r2SCAN+rVV10 predicts that C17H12FNO [P-1] has an average volume per atom of 9.4 Å3/atom. r2SCAN predicts that CaSc2Zn6 [P6/mmm] has an average volume per atom of 18.1 Å3/atom.